First-principles data

At the r²SCAN ΔSCF on r²SCAN+rVV10 geometries level, a surface W atom (bonded to 2 O and 10 W, and to N of the adsorbate; 1.0 Å below the adsorbate-free surface's top heavy atom) beside the adsorbed product of the step Ti(NMe2)4 → Ti(NMe2)3* + NMe2* on O-covered W(110) (0.50 ML, threefold sites, 2×1) (at a coverage of 0.88/nm²) (remark: its lab check passed, but had no case like this; the product may have lower forms) shows a core-level W 4f7/2 binding energy (from the Fermi level, calibrated to one measured line) of 31.90 eV, a core-level W 4f7/2 binding-energy shift (relative to the substrate's own line) of 0.50 eV, an initial-state part of the W 4f7/2 shift (relative to the substrate's own line) of 0.53 eV and a final-state (screening) part of the W 4f7/2 shift (relative to the substrate's own line) of -0.03 eV.